- bare C54-phase TiSi2(001), surface Ti atom (bonded to H and 8 Si, and to C of the adsorbate; level with the adsorbate-free surface's top heavy atom; one of 2 alike) beside intact adsorbed GaEt3, adsorbed at an areal density of 0.64/nm²: r2SCAN+rVV10 (remark: the thin slab distorts; the surface is metastable, as it has a lower form; at best metastable, as a reacted form is lower) bond length Ti-H 2.18 Å, shortest bond length Ti-Si 2.55 Å, longest bond length Ti-Si 2.85 Å, bond length Ti-C (to the adsorbate) 2.76 Å
- gaseous TiI, name: titanium monoiodide: binary-encounter-Bethe (BEB) theory on Hartree-Fock orbitals with an ωB97M-V threshold (remark: not checked against measurements; Hartree-Fock's electronic state may differ from DFT's) electron-impact ionization rate coefficient (Maxwellian electrons, kT = 2 eV) 1.4e-15 m³/s, electron-impact ionization rate coefficient (Maxwellian electrons, kT = 3 eV) 7.2e-15 m³/s, electron-impact ionization rate coefficient (Maxwellian electrons, kT = 5 eV) 3.1e-14 m³/s, electron-impact ionization rate coefficient (Maxwellian electrons, kT = 10 eV) 1.1e-13 m³/s
- amorphous SiO2 with 4.1 OH per nm², H2 adsorbed on a full inhibitor layer of acetic acid (bound by AcOH + OH* → C2H3O2* + H2O; 3.4 per nm²), 1.45 nm² cell, gas at 10 Pa: transition-state theory on r2SCAN+rVV10 (remark: this method missed its lab check on layers' densities and losses; one patch of a glass that a learned potential made; the slab has a lower form) log10 of the equilibrium fractional coverage by the intact molecule, ignoring reactions (250 °C) -7.6
- gaseous [Cu(OEt)]2: PBE0-D3(BJ) shortest Cu-O distance (centre to ligand) 1.803 Å, longest Cu-O distance (centre to ligand) 1.903 Å, intrinsic atomic orbital charge on the central Cu 0.69 e, Bader charge on the central Cu 0.60 e, distance between the two central atoms 2.324 Å
- alpha-Al2O3 (R-3c), Al-site Cr (CrAl), charge 0, spin 3/2, about C3 symmetry, nucleus: Al with 6 O at 1.85 to 1.98 Å, 3.53 Å from the atom with the most spin, mean of 3 alike: PBEsol on HSE06 geometries quadrupole coupling eQVzz/h of ²⁷Al 2.12 MHz, net spin on the atom (in its Voronoi cell) 0.003 electrons
- Si, P at a substitutional site (PSi): DD-RSH-CAM (remark: a less sure level; may be too deep; this method missed its lab check) transition level above valence band (+1/0) 1.05 eV, transition level below conduction band (+1/0) 0.04 eV; vs observed: Si (Fd-3m): defect level above the valence band 1.056 eV (for P, donor); Si (diamond, Fd-3m): defect level below the conduction band 0.045 eV (for P, donor)
- aqueous conversion of [Al(C2H7O7P2)(H2O)4]²⁺ (octahedral, singlet, ligand bound by 2 phosphoryl O, protonated at alcohol O and phosphoryl O ×3) to [Al(C2H7O7P2)(H2O)5]²⁺ (octahedral, singlet, ligand bound by 1 phosphoryl O, protonated at alcohol O and phosphoryl O ×3), balanced by liquid water; ligand, in any protonation state: 1-hydroxyethane-1,1-diphosphonate: LC-ωPBE-D3(BJ)/SMD//B3LYP-D4 with no outer waters (remark: not checked against measurements) standard Gibbs energy change at 25 °C 1.5 kJ/mol
- hydrogen-passivated silicon (001) 2×1 surface with one Ge neighbour in the top layer, at the nearest equivalent site not bonded to the reaction site, reaction H* + H* → H2(g) (recombinative desorption) at the two atoms of one dimer (Si-H and Si-H), 2.36 nm² simulation cell: r2SCAN+rVV10 zero-point correction to the activation barrier -0.10 eV, zero-point correction to the reaction energy (to the separated products) -0.16 eV